Computed values

Q: What does DFT-HSE06 give for SrNiSi (space group P4/nmm) (-0.5% biaxial strain in the (001) plane)?
A: The mean atomic volume is 23.4 Å^3/atom.

Task: estimate the DFT-HSE06 result for CaCu2SiS4 (space group I-42m) (+1.6% uniaxial strain along [100]).
Answer: computed direct band gap 3.280 eV, energy relative to the unstrained structure 0.747 meV atom⁻¹ and applied uniaxial stress (σ > 0 for tension) 0.761 GPa